Crystal; System; Method; Remark; Result
polar Pca2₁ phase of Hf₀.₅Zr₀.₅O₂ with 6.25 cat.% Ba and 12.5 cat.% Nb; stress-free, one quasi-random Hf13Zr13Nb4Ba2O64 cell, uniform polarization reversal with oxygen crossing the cation planes, through Pbcm; r2SCAN+rVV10; -; "transition-state cell volume normalized per cation site 33.85 Å³; calculated E_gap (at the transition state) 3.32 eV"
short-circuited Ru(0001)/ZrO₂(111)/Ru(0001) capacitor with a polar Pca2_1 film; 6 cation planes thick, hcp Ru strained to fit the film, abrupt single-domain model, polarization counted from cubic fluorite, with 1/2 O added for each outermost cation at its top interface; PBEsol on r2SCAN+rVV10 geometries; not checked against measurements; "average electron barrier of the two contacts, poled up minus poled down -0.04 eV; excess energy of the P↑ state over the P↓ state -0.53 J m-2"
unmodified platinum (111); ordered monolayer of the carboxylic acid C7H6O2 (R-COOH → RCOO* + ½ H2, R = phenyl), 3.75 molecules per nm², 1 per cell; r2SCAN+rVV10 on rev-vdW-DF2 geometries; "this kind of calculation missed its lab check; such changes were mostly too negative"; work function shift ΔΦ on coating -2.10 eV
step ZrF₄* + SiH₃* → ZrF₃* + SiH₃F* on the Si-terminated (021) facet of ZrSi₂ (axes c < a < b); -; harmonic transition-state theory on optB88-vdW//rev-vdW-DF2; "the same calculation in rev-vdW-DF2 missed its lab check on barriers; the saddle is only one stage's, and another may be higher; DFT didn't follow the whole path"; "log10(kf/s⁻¹) at 200 °C, per site at unit coverages -1.5; log10(kf/s⁻¹) at 300 °C, per site at unit coverages 1.1; log10(kf/s⁻¹) at 400 °C, per site at unit coverages 2.9; log₁₀(k_−1/s⁻¹), reverse step, per site with θ = 1 for each reacting adsorbate, T = 300 °C 7.6"